{"compound": "chalcopyrite AlCuS2", "system": "[100] axis strained by +2%, remaining dimensions unchanged", "measured": "unstrained AlCuS2 (chalcopyrite, I-42d): band gap = 3.5 eV (298 K)", "method": "GGA-PBE", "calculated smallest direct gap [eV]": 1.562}
{"compound": "Mn2Sb", "space_group": "P4/nmm, tetragonal", "system": "alternating spin-up and spin-down (100) planes", "measured": "Mn2Sb (Cu2Sb type, P4/nmm): ordered moment = 2.13 μB (for Mn, M(I) site)", "method": "GGA-PBEsol", "remark": "doubtful: a label or description may not fit the structure that was computed", "largest spin moment on one atom [μB]": 2.111, "energy relative to the ferromagnetic start [meV per Mn atom]": -86.16}
{"compound": "ZrSi5Ge6", "space_group": "C2, monoclinic", "method": "r²SCAN", "remark": "without LO-TO splitting", "highest zone-center phonon frequency [cm⁻¹]": 394}
{"compound": "TaNb3C3", "space_group": "R3m", "method": "MACE-MPA-0 (machine-learned potential)", "remark": "without LO-TO splitting", "highest zone-center phonon frequency [cm⁻¹]": 622}
{"compound": "PdCoFe2", "space_group": "P4/mmm, tetragonal", "system": "-1.2% uniaxial strain parallel to [001]", "method": "GGA-PBEsol", "density of states within about 0.2 eV of the Fermi level [states/eV per atom]": 0.735, "mean Fermi velocity [10⁵ m/s]": 3.347, "spin polarisation near the Fermi level [%]": -60.60, "largest spin moment on one atom [μB]": 2.794}
{"compound": "ZnCdK2Sb2", "space_group": "P-6m2, hexagonal", "method": "PET-MAD-S 1.6 (machine-learned potential)", "remark": "without LO-TO splitting", "highest zone-center phonon frequency [cm⁻¹]": 192}
{"compound": "MnPS3", "system": "two-dimensional crystal", "method": "GGA-PBE", "remark": "not the ground state", "net magnetic moment [μB per atom]": 0.93}
{"compound": "ice VIII (H2O)", "measured": "H2O (ice I, P63/mmc): electronic permittivity = 1.72 (243 K, square of optical refractive index)", "method": "PBE+D3(BJ)", "lowest optical phonon at the zone centre (negative if imaginary) [cm⁻¹]": 191.1, "mean electronic relative permittivity": 2.446}
{"compound": "Ni6GdAs4", "space_group": "P-6m2, hexagonal", "method": "PBE+U", "largest spin moment on one atom [μB]": 6.890}
{"compound": "Nb2Ti2ZrN5", "space_group": "R3m, rhombohedral", "system": "-3.6% uniaxial strain parallel to [0001]", "method": "GGA-PBEsol", "energy relative to the unstrained cell [meV/atom]": 11.72, "uniaxial stress, positive in tension [GPa]": -10.28}
{"compound": "Ti2WHfO8", "space_group": "Pm, monoclinic", "system": "-1.5% uniaxial strain parallel to [100]", "method": "GGA-PBEsol", "calculated band gap [eV]": 0.00}
{"compound": "ReMoS4", "space_group": "Cm, monoclinic", "method": "PBE+D3(BJ)", "lattice constant a [Å]": 12.15, "lattice constant b [Å]": 3.119, "lattice constant c [Å]": 5.461, "density [g/cm³]": 6.662, "mean distance to the nearest neighbour [Å]": 2.386, "β of the conventional cell [°]": 98.72}
{"compound": "NaCsSe", "space_group": "F-43m, cubic", "method": "GGA-PBEsol", "remark": "doubtful", "hole mass (harmonic mean over directions) [m_e]": 2.037}
{"compound": "W3SnS5Se3", "space_group": "P3m1", "method": "GFN1-xTB (tight binding)", "remark": "doubtful: it relaxed to a cell whose proportions differ from the given one's by over 8%", "volume [Å³ per atom]": 17.8}
{"compound": "ZrSi5C5Sn", "space_group": "Cm, monoclinic", "method": "GGA-PBEsol", "density of states within about 0.4 eV of the Fermi level [states/eV per atom]": 0.160}
{"compound": "In8P5Sb3", "space_group": "Pm, monoclinic", "method": "GGA-PBE", "formation energy [eV per atom]": -0.14}